First-principles data

Q: What does DFT-HSE06 give for a substitutional chlorine impurity at the tellurium site (site 1 of 4) in TiMo$_3$Te$_8$ [Cm, #8] (1-in-16 replacement)?
A: The electronic DOS in a window of about ±0.4 eV centered on the Fermi energy is 0.196 states/eV per atom.

Task: estimate the DFT-HSE06 result for the (111) face of thallium hexachloroplatinate (Tl₂PtCl₆) [Fm3̄m] (d_slab = 5.6 Å).
Answer: calculated bandgap 3.22 eV